Q: What does r2SCAN+rVV10 give for the (110) surface plane of clausthalite (PbSe)?
A: The surface energy is 0.5 J/m2.

Q: What does r2SCAN give for the (110) surface plane of Sc5Te4 (space group No. 87)?
A: The surface energy is 0.4 J/m2.

Q: What does r2SCAN give for the (110) surface plane of Al2SiSe (space group No. 122)?
A: The surface energy is 0.8 J/m2.

Task: estimate the r2SCAN+rVV10 result for the (001) surface plane of GaInCu2S4 (space group No. 121).
Answer: surface energy 0.6 J/m2

Q: What does r2SCAN+D4 give for the (101) surface plane of Sb3Se4 (space group No. 12) (remark: perhaps lowered by a distortion)?
A: The surface energy is 0.1 J/m2.

Task: estimate the r2SCAN result for the (001) surface plane of Ag19Cu21 (space group No. 1).
Answer: surface energy 1.0 J/m2

Q: What does r2SCAN give for the (001) surface plane of Ag2P3 (space group No. 12)?
A: The surface energy is 0.7 J/m2.

Q: What does r2SCAN give for the (11-21) surface plane of Ga2Mo (space group No. 180)?
A: The surface energy is 1.4 J/m2.

Q: What does r2SCAN give for the (10-14) surface plane of ZnSc2O (space group No. 166)?
A: The surface energy is 1.1 J/m2.

Q: What does r2SCAN give for the (0001) surface plane of SnTi3N2 (space group No. 194)?
A: The surface energy is 1.5 J/m2.

Task: estimate the r2SCAN result for the (11-1) surface plane of Ta2Nd2O7Cl2 (space group No. 12).
Answer: surface energy 0.9 J/m2

Q: What does r2SCAN give for the (100) surface plane of Sn2Pt3 (space group No. 62)?
A: The surface energy is 1.0 J/m2.